When a neutral interstitial Li atom (Li_i) in zinc-blende Si0.5Ge0.5 (54-atom cell, Si-rich) is calculated with GGA-PBE (remark: doubtful: it includes the strain energy of another functional's geometry), the ΔE_f is 0.39 eV.
We ran PBEsol+D3 on the (010) facet of BC5Li in Amm2 (11.5 Å film) and found that its conduction band minimum below the vacuum level is 4.78 eV.
When a two-dimensional crystal of AsBiSeTe2 in R3m (1 layer) is calculated with HSE06@PBE (remark: doubtful), the conduction band minimum below the vacuum level is 4.13 eV.
When a two-dimensional crystal of molybdomenite (lead(II) selenite) (2 layers) is calculated with HSE06@PBE, the ionisation energy is 6.75 eV.
We ran GGA-PBE on substitutional In on the Zn site (InZn) in zinc-blende ZnO (1 in 16) and found that its unit cell dimension a is 4.657 Å, its doped-site bond distance d_avg, averaged over the 4 nearest neighbours is 2.102 Å and its ΔV_atom/V_atom is 2.643 %.
When the (100) facet of ordered Sn0.5Si0.5O2 in I-4 (7.9 Å film) is calculated with PBE+D3(BJ) (remark: doubtful: it includes the strain energy of another functional's geometry), the surface energy is 0.54 J m-2.
When the (100) surface of SrAl4 in I4/mmm (4.5 Å film) is calculated with GGA-PBE (remark: doubtful), the DOS within ~0.2 eV of E_F is 0.609 states/eV per atom.
When a two-dimensional crystal of CdCl2-type cobaltous chloride (3 layers) is calculated with HSE, the maximum atom-resolved spin moment is 2.671 Bohr magnetons.